Simulation summary

half-Heusler TiNiSi; GGA-PBEsol (remark: doubtful); mean clamped-ion dielectric constant 21.30; n∞ (orientational average) 4.615
tetragonal AgCoAl in I4mm, no. 107; MACE-MPA-0 (machine-learned potential); E_form -0.08 eV atom⁻¹
CuZnSSe in P3m1, (11-20) surface, 7.6 Å film; PBE+D4 (remark: doubtful: it includes the strain energy of another functional's geometry); γ_surf 0.63 J m⁻²
monoclinic AlBN2 in Cm, no. 8, (010) slab, film thickness 6.7 Å; GGA-PBEsol; electron affinity 2.83 eV
tetragonal ordered Si0.5Ge0.25Sn0.25 in P-4m2, no. 115, V_{Si}^{0} center, supercell size: 32 atoms, reference: pure elements; GGA-PBEsol; E_f 1.80 eV
trigonal TiSn2Se6 in P-3m1, no. 164, V_{Se}^{0} center (site 1 of 3), simulation box of 36 atoms; DFT-LDA (remark: doubtful: the cells may differ in a second way, such as a distortion that only some of them made, so their differences needn't come from the stated change); computed gap between the highest occupied and lowest unoccupied levels 0.000 eV
monoclinic ordered Mg0.375Zn0.625O in Pm, no. 6, Mg_{Zn}^{0} center (site 2 of 5), supercell size: 32 atoms, reference: pure elements; PBE+D3(BJ) (remark: doubtful: it includes the strain energy of another functional's geometry); E_f -2.24 eV
CaF2 in Pnma, Ag substituting for Ca, 1 in 8; HSE06@PBE; computed widest band gap in the vicinity of the Fermi level 4.930 eV; computed gap between the highest occupied and lowest unoccupied levels 2.364 eV; total magnetization of the cell 1 μB; highest spin magnetic moment among all atomic sites 0.554 μB; vs expt.: undoped CaF2 (Fm-3m): band gap = 11.8 eV (indirect)